DFT results

r2SCAN meta-GGA predicts that Mg3ZnO4 (Pm-3m) has a lattice thermal conductivity along the a axis at 300 K from the Boltzmann transport equation with r2SCAN of 22.95 W m-1 K-1, a lattice thermal conductivity along the b axis at 300 K (BTE, r2SCAN) of 22.95 W m-1 K-1, a κ_ph ∥ c (300 K, BTE, r2SCAN) of 22.95 W m-1 K-1, a MFP below which phonons contribute 50% of κ_lat at 300 K (r²SCAN, BTE) of 144.8 nm, a κ_L (avg., isotopically pure, 300 K, r2SCAN-BTE) of 23.83 W m-1 K-1 and a four-phonon scattering fraction for heat-carrying modes at 300 K from the Boltzmann transport equation with r2SCAN of 9.1 %. r²SCAN, for the best-conducting or the mean polarisation gives the copper germanide Cu5Ge (R32, #155) a lowest plasmon energy for the most conductive or the average polarisation of 14.46 eV. r²SCAN+U+rVV10 gives LiMo2O4 (Imma) a net spin moment of 0.00 μB/atom. HSE06 hybrid DFT gives the strontium copper tin oxide SrCu3Sn4O12 (Im-3, #204) a HSE06 maximum zone-center phonon frequency without the non-analytical term correction of 694 cm^-1, a HSE06 Raman efficiency of the most intense line above 50 cm⁻¹ of 24.5 10⁻⁹ per cm and steradian, a total Raman scattering efficiency above 50 cm⁻¹ (HSE06, LO modes excluded) of 83.9 10⁻⁹ per cm and steradian and an area of the most intense Raman band as a percentage of the total spectral area (HSE06) of 29 %. Boltzmann equation in the hybrid HSE06, with Cu's mass set to 16 predicts that the strontium copper fluoride SrCuF4 (I4/mcm, #140) (temperature: 300, mass of: Cu, mass: 16.0) (remark: without scattering by spins) has a κ_L along b at 300 K (BTE, HSE06, one element's mass modified) of 3.85 W m-1 K-1 and a lattice thermal conductivity along the c axis at 300 K (BTE, HSE06) with the atomic mass of one element altered of 3.62 W m-1 K-1. r2SCAN meta-GGA predicts that the thulium copper oxide TmCuO2 (P3m1, #156) has an ion-clamped dielectric constant (r²SCAN) of 5.01. r2SCAN meta-GGA predicts that double perovskite ReBa2LiO6 has a formation energy per atom of -2.59 eV atom⁻¹. HSE06 hybrid DFT gives Al3Cu3SiSe8 (P-4, #81) a formation energy per atom of -0.75 eV atom⁻¹. a photodiode's simulation (drift-diffusion, with HSE06's gap and AMSET on r²SCAN's bands) gives the magnesium zinc telluride Mg3ZnTe4 (P-43m, #215) a QE (λ = 355 nm) of 100 %. r²SCAN+U gives the indium molybdenum oxide In3MoO7 (P2_1, #4) (remark: the magnetic order is undecided) a maximum local magnetic moment of 0.48 Bohr magnetons and a net magnetization of 0.09 T. HSE06 hybrid DFT predicts that α-SmB3O6 has a formation energy per atom of -2.87 eV atom⁻¹. r2SCAN meta-GGA gives the cerium bismuth nitride Ce2BiN (P4/nmm, #129) a density of 7.94 g/cm3, a ΔE vs. competing phases of -9 meV per atom, an E_coh of 5.21 eV atom⁻¹ and an electronic density of states at the Fermi level N(E_F) of 0.54 per eV per atom. r²SCAN+rVV10 gives Sc4SbTe4 (I4/m, #87) an average volume per atom of 27.6 A^3/atom. HSE06 hybrid DFT gives Ag2ZnGeSeS3 (Cm) a calculated energy band gap of 1.41 eV. r2SCAN meta-GGA predicts that the (211) surface of CaIrIn4 intermetallic (Pmma, #51) has an E_surf of 0.88 J/m². r2SCAN meta-GGA predicts that spinel Ti2MnO4 has a density of 4.56 g/cm3, a ΔE vs. competing phases of 38 meV per atom and an E_coh of 6.23 eV atom⁻¹. In experiments on Ti2MnO4 (Fd-3m), the density is 4.48 g/cm³ (spinel, X-ray density).